Simulation summary

| compound | symmetry | system | theory | result |
|---|---|---|---|---|
| Sn2PbGeSe2Te2 | Pm | +0.8% biaxial strain in the (001) plane | rVV10 | total energy per atom referenced to zero strain 0.852 meV/atom; ⟨σ$_{∥}$⟩ (tension positive) 0.535 GPa |
| TiSiC$_{2}$ | P-4m2, #115 | [110] axis strained uniaxially by -1% | DFT (r2SCAN) | total energy per atom referenced to zero strain 0.391 meV/atom; σ (uniaxial, tension positive) -1.018 GPa |
| NaLiTeO$_{4}$ | I-4, #82 | [110] axis strained uniaxially by +1.6% | PBEsol+D3(BJ) | total energy per atom referenced to zero strain 0.235 meV/atom; σ (uniaxial, tension positive) 0.282 GPa |
| InGa$_{3}$P$_{3}$Sb | R3m, #160 | +1% (0001) biaxial strain, out-of-plane dimension fixed | SevenNet-0 (machine-learned potential) | total energy per atom referenced to zero strain 1.838 meV/atom; ⟨σ$_{∥}$⟩ (tension positive) 1.180 GPa |
| CsLiGeF$_{6}$ | P312, #149 | biaxial ε$_{∥}$ = -1.5%, (0001) plane | DFT (r2SCAN) | total energy per atom referenced to zero strain 1.306 meV/atom; ⟨σ$_{∥}$⟩ (tension positive) -0.860 GPa |
| MgSnO3 | P21/m | -2.4% uniaxial strain along [010], other dimensions held | BEEF-vdW | total energy per atom referenced to zero strain 6.130 meV/atom; σ (uniaxial, tension positive) -5.765 GPa |
| SbNbO$_{4}$ | Cmc2$_{1}$, #36 | +1.6% (001) biaxial strain, out-of-plane dimension fixed | PET-MAD-S 1.6+D3(BJ) (machine-learned potential) | total energy per atom referenced to zero strain 5.539 meV/atom; ⟨σ$_{∥}$⟩ (tension positive) 3.905 GPa |
| ordered Ge$_{0.25}$Si$_{0.75}$ | Pmma, #51 | [100] axis strained uniaxially by +1% | DFT (r2SCAN) | total energy per atom referenced to zero strain 1.014 meV/atom; σ (uniaxial, tension positive) 1.636 GPa |
| SnGe$_{3}$SeTe$_{3}$ | Pm, #6 | biaxial ε$_{∥}$ = -0.5%, (001) plane | DFT (LDA) | total energy per atom referenced to zero strain 0.272 meV/atom; ⟨σ$_{∥}$⟩ (tension positive) -0.334 GPa |
| InGaAl4P2As4 | Cm | +1% biaxial strain in the (100) plane | DFT (r2SCAN) | total energy per atom referenced to zero strain 2.401 meV/atom; ⟨σ$_{∥}$⟩ (tension positive) 1.658 GPa |
| Si | Ia-3 | +1.5% uniaxial strain along [001] | MACE-MPA-0 (machine-learned potential) | total energy per atom referenced to zero strain 1.465 meV/atom; σ (uniaxial, tension positive) 1.697 GPa |
| D019 WCo$_{3}$ | P6$_{3}$/mmc, #194 | biaxial ε$_{∥}$ = -3%, (0001) plane | EAM (force field) | total energy per atom referenced to zero strain 31.24 meV/atom; ⟨σ$_{∥}$⟩ (tension positive) -14.89 GPa |